Calculated properties

LaAlSn2 in Cmcm by r²SCAN => phonon-limited resistivity at 300 K along the best direction 21.28 μΩ cm, ratio of the highest to the lowest resistivity by direction 3.91, phonon-limited resistivity at 77 K by Ziman's formula in r2SCAN 7.33 μΩ cm, rise of the phonon-limited resistivity with temperature at 300 K in r2SCAN 0.346 % per K, Drude lifetime of the electrons at 300 K in r2SCAN 5.1 fs, plasma energy in r2SCAN 5.22 eV
CrB-type VB by PBEsol => phonon-limited resistivity at 300 K along the best direction 7.99 μΩ cm, ratio of the highest to the lowest resistivity by direction 1.52, phonon-limited resistivity at 77 K by Ziman's formula 0.32 μΩ cm, rise of the phonon-limited resistivity with temperature at 300 K 0.50 % per K, Drude lifetime of the electrons at 300 K 30.6 fs, plasma energy in PBEsol 4.20 eV
Ti2TaRu in Fm-3m by PBEsol => phonon-limited resistivity at 300 K along the best direction 22.32 μΩ cm, ratio of the highest to the lowest resistivity by direction 1.00, phonon-limited resistivity at 77 K by Ziman's formula 3.49 μΩ cm, rise of the phonon-limited resistivity with temperature at 300 K 0.36 % per K, Drude lifetime of the electrons at 300 K 4.6 fs, plasma energy in PBEsol 6.92 eV
ThSe in Pm-3m by PBEsol => phonon-limited resistivity at 300 K along the best direction 5.04 μΩ cm, ratio of the highest to the lowest resistivity by direction 1.00, phonon-limited resistivity at 77 K by Ziman's formula 0.88 μΩ cm, rise of the phonon-limited resistivity with temperature at 300 K 0.35 % per K, Drude lifetime of the electrons at 300 K 40.4 fs, plasma energy in PBEsol 4.90 eV